First-principles data

compound & symmetry & system & method & remark & result \\
\hline
Cu3Ga3Te4Se2 & C2 & neutral missing tellurium atom, Te-rich growth conditions, 4c site at fractional coordinates (0.08, 0.75, 0.09) & r2SCAN+rVV10 & - & formation energy without structural relaxation 3.69 eV; net magnetic moment change Δμ 0.0 μB \\
Hf & P6/mmm & neutral Hf vacancy, site 2d at 1/3 2/3 0.5, Hf-rich & r2SCAN & - & formation energy without structural relaxation 2.33 eV \\
luzonite-type In3GaAs4 & P-43m & neutral In vacancy, In-rich & r2SCAN+rVV10 & - & formation energy without structural relaxation 4.13 eV \\
A-La2O3 & - & neutral missing lanthanum atom, in the lanthanum-rich limit & r2SCAN & - & formation energy without structural relaxation 14.67 eV; net magnetic moment change Δμ 1 μB \\
V3GeC & Cmcm & neutral missing germanium atom, in the germanium-rich limit & r2SCAN & - & formation energy without structural relaxation 2.96 eV; net magnetic moment change Δμ 0.0 μB \\
scheelite-type SrWO4 & - & neutral missing oxygen atom, in the oxygen-rich limit & r2SCAN & - & formation energy without structural relaxation 5.92 eV; net magnetic moment change Δμ 0.0 μB \\
NbRh & Pmma & neutral missing niobium atom, 2e site (0.25, 0, 0.05), under Nb-rich conditions & r2SCAN & - & formation energy without structural relaxation 2.78 eV; net magnetic moment change Δμ 0.0 μB \\
PrAgSn & P63mc & neutral missing silver atom, in the silver-rich limit & r2SCAN & - & formation energy without structural relaxation 1.13 eV; change in the non-4f part of the net moment 0.0 μB \\
ScCr6Ge6 & Amm2 & neutral missing germanium atom, 4e site (0.5, 0.16, 0.51), under Ge-rich conditions & r2SCAN & - & formation energy without structural relaxation 2.17 eV; net magnetic moment change Δμ 1 μB \\
ordered Mg0.5Zn0.5Se & I-42d & neutral missing selenium atom, in the selenium-rich limit & r2SCAN+rVV10 & - & formation energy without structural relaxation 4.73 eV; net magnetic moment change Δμ 0.0 μB \\
Co3GaAl2 & P4/mmm & neutral missing aluminum atom, in the aluminum-rich limit & r2SCAN & ends as Co on Al's site beside a vacancy of Co & formation energy without structural relaxation 3.59 eV; net magnetic moment change Δμ 2.2 μB \\
chalcopyrite CuGaS2 & - & neutral missing copper atom, in the copper-rich limit & r2SCAN & - & formation energy without structural relaxation 0.74 eV \\
V3B4 & Immm & neutral missing vanadium atom, Wyckoff 2a, (x, y, z) = (0, 0, 0), V-rich chemical potentials & r2SCAN & - & formation energy without structural relaxation 3.67 eV; net magnetic moment change Δμ 0.0 μB \\
ordered In0.875Ga0.125P & F-43m & neutral missing indium atom, Wyckoff 4a, (x, y, z) = (0, 0, 0), In-rich chemical potentials & r2SCAN+rVV10 & - & formation energy without structural relaxation 5.06 eV \\
YCo5Si3 & P63/m & neutral missing silicon atom, Wyckoff site 6h, x = 0.25, y = 0.13, z = 0.25, silicon-rich growth & r2SCAN & - & formation energy without structural relaxation 3.85 eV; net magnetic moment change Δμ 4.3 μB \\
FeCo10B3 & Fm-3m & neutral missing cobalt atom, Wyckoff site 32f, x = 0.38, y = 0.38, z = 0.38, Co-rich chemical potential & r2SCAN & - & formation energy without structural relaxation 1.78 eV; net magnetic moment change Δμ -1.5 μB \\
monoclinic MnSb2S4 & C2/m & neutral S vacancy, site 4i at 0.01 0 0.17, S-rich & r2SCAN+rVV10 & - & formation energy without structural relaxation 2.38 eV; net magnetic moment change Δμ 0.0 μB \\
BaAu3In3 & Pmmn & neutral missing gold atom, 4e site (0.25, 0.03, 0.91), under Au-rich conditions & r2SCAN & - & formation energy without structural relaxation 1.06 eV \\
Mg5Se4S & Immm & neutral Mg vacancy, site 2a at 0 0 0, Mg-rich & r2SCAN & - & formation energy without structural relaxation 5.27 eV; net magnetic moment change Δμ 0.0 μB \\
Ca3Si9B36C & R3m & neutral missing carbon atom, in the carbon-rich limit & r2SCAN & - & formation energy without structural relaxation 6.02 eV; net magnetic moment change Δμ 2 μB \\
B2 RhZn & - & neutral missing zinc atom, in the zinc-rich limit & r2SCAN & ends as Rh on Zn's site beside a vacancy of Rh & formation energy without structural relaxation 3.47 eV; net magnetic moment change Δμ 0.0 μB \\
VS & Cmcm & neutral missing sulfur atom, in the sulfur-rich limit & r2SCAN & - & formation energy without structural relaxation 4.51 eV; net magnetic moment change Δμ 0.0 μB \\
V4Co2N & Fd-3m & neutral missing nitrogen atom, in the nitrogen-rich limit & r2SCAN & - & formation energy without structural relaxation 3.97 eV; net magnetic moment change Δμ 3.4 μB \\
Ca3IrO6 & R-3 & neutral Ir vacancy, site 3a at 0 0 0, Ir-rich & r2SCAN & - & formation energy without structural relaxation 12.61 eV; net magnetic moment change Δμ 3 μB \\